Calculated properties

With r2SCAN+U, we obtain for tetragonal CuYO2 (space group No. 139) a modulus of rigidity (G) of 33 GPa and an E of 88 GPa.
With DFT (r2SCAN), we obtain for La3BiO6 (space group R-3) a K_0 of 120 GPa.
With DFT (r2SCAN), we obtain for ZnB12C2 (space group Imma) a K_0 of 240 GPa.
With DFT-PBEsol, we obtain for tetragonal Al2Pd2IrSb (space group No. 129) a calculated E_g of 0.0 eV.
Calculations on rhombohedral RhRu15GdGe15 (space group No. 146) with DFT (r2SCAN) yield a crystal density of 10.12 g/cc, a decomposition energy (negative if stable) of 104 meV per atom and a cohesion energy of 5.31 eV atom⁻¹.
With r2SCAN+rVV10, against HSE06's band edges, we obtain for H in an interstitial position (H_i) in monoclinic Cs3GeTe3 (space group No. 15) a defect donor level below the conduction band edge of 0.91 eV, an acceptor ionization energy ΔE_A from the valence band edge of 1.44 eV and a distance of the deepest charge transition level from the closer band edge of 0.91 eV.
With DFT (r2SCAN), we obtain for triclinic Ga6CdMg16PbAg8S32 (1-10) (space group No. 1) a surface energy of 0.6 J/m².
With DFT (r2SCAN), we obtain for cubic Tc4Zr5 (space group No. 217) an area-averaged γ of the equilibrium crystal shape (ECS) of 2.27 J/m², a flatness of the equilibrium crystal shape of 1, a crystal elongation from the Wulff construction of 1, an ECS sphericity of 0.98 and a formation energy of a 5-nanometer particle of -0.049 eV atom⁻¹.
Calculations on hexagonal Zn5Sr (space group No. 191) with DFT (r2SCAN) yield a modulus of rigidity (G) of 37 GPa and an E of 93 GPa.
With r2SCAN+rVV10, we obtain for cubic In2MgSe4 (310) (space group No. 227) a surface energy of 0.6 J/m².
With r2SCAN+D4, we obtain for monoclinic Hf2Te11 (space group No. 12) a K_0 of 22 GPa.
Calculations on rhombohedral Hf2Sc3N5 (space group No. 166) with DFT (r2SCAN) yield a K_0 of 237 GPa.
Calculations on tetragonal W3Ni2MgBa6O18 (space group No. 139) with DFT (r2SCAN) yield a modulus of rigidity (G) of 78 GPa and an E of 198 GPa.
Calculations on tetragonal Au4Li2Cs (space group No. 123) with DFT-PBEsol yield a ΔH_f of -0.3 eV atom⁻¹.
With r2SCAN+rVV10, we obtain for cubic In26TcP26Se (space group No. 216) a modulus of rigidity (G) of 31 GPa and an E of 81 GPa.
With DFT (r2SCAN), we obtain for WFeSi (space group Ama2) a crystal density of 12.11 g/cc, a decomposition energy (negative if stable) of -61 meV per atom, a cohesion energy of 6.03 eV atom⁻¹ and a N(E_F) of 0.48 per eV per atom.